Calculated properties

## N4P2Sr in P2_1
hybrid DFT (HSE06) results
calculated smallest direct band-gap energy E_g,dir: 5.58 eV

## WS2-based alloy (WSe2 fraction: 50%, dopant: Nb, doping level: 10^20.66/cm³, growth temp.: 1000 °C, anion share: 0.7)
VASP (PBEsol with hybrid band edges) results
log10 of the hole concentration in cm⁻³: 20.66
log10 dopant solubility [cm^-3]: 20.58
dopant supersaturation: 0.0526 eV

## SnO:K ([K] = 10^17 cm⁻³, growth temperature 400 °C, anion share 1)
Our DFT code (r²SCAN) results
remark: in holes, at the solubility limit
log₁₀(doping limit/cm⁻³): 19.35

## BeK2O2 in P2_1/c, (102) surface plane
DFT (r2SCAN) results
surface energy: 0.40 J m⁻²